Calculated properties

tantalum dihydride (Fm-3m) was studied in PBEsol, fully quasi-harmonic, where its direction-averaged CLTE (PBEsol, full QHA, T = 300 K) equals 5.9 ppm/K.

Within PBEsol, LaB2C4 (Cc) is found to have a direction-averaged CLTE (PBEsol, full QHA, T = 300 K) of 3.1 ppm/K and a fraction of the positive expansion contribution compensated by NTE modes (mode Grüneisen parameter γ_i < 0) at 300 K, calculated with PBEsol of 0.0 %.

Within PBEsol, AlY2Si2 (Immm) is found to have a direction-averaged CLTE (PBEsol, full QHA, T = 300 K) of 11.0 ppm/K and a PBEsol percentage of the other modes' thermal expansion cancelled at 300 K by phonons that stiffen on expansion of 0.0 %.

HgIn3Sb3Te (R3m) was studied in PBEsol, where its direction-averaged CLTE (PBEsol, full QHA, T = 300 K) equals 6.3 ppm/K and its PBEsol percentage of the other modes' thermal expansion cancelled at 300 K by phonons that stiffen on expansion equals 36 %.

Within PBEsol, La4Sb3 (I-43d) is found to have a direction-averaged CLTE (PBEsol, full QHA, T = 300 K) of 11.5 ppm/K and a PBEsol percentage of the other modes' thermal expansion cancelled at 300 K by phonons that stiffen on expansion of 0.0 %.

Ru2HoSi2 (I4/mmm) was studied in PBEsol, where its direction-averaged CLTE (PBEsol, full QHA, T = 300 K) equals 7.0 ppm/K and its abs(mean α_L) (PBEsol, 300 K) equals 6.8 ppm/K.

Gd3B2N3 (Cmmm) was studied in PBEsol, where its direction-averaged CLTE (PBEsol, full QHA, T = 300 K) equals 8.4 ppm/K and its PBEsol percentage of the other modes' thermal expansion cancelled at 300 K by phonons that stiffen on expansion equals 0.0 %.